Calculated properties

vacant indium site near the boundary between the Al2O3 overlayer and arsenic-terminated In0.5Ga0.5As(001), 8.4 Å into In0.5Ga0.5As from interface 2, lower As-terminated (001) In0.5Ga0.5As against Al2O3, site bonded to 4 As; HISS (remark: one site in one model; the same calculation in HSE06 missed its lab check); Fermi level position above the In0.5Ga0.5As VBM where the stable charge state changes between -2 and -3 0.79 eV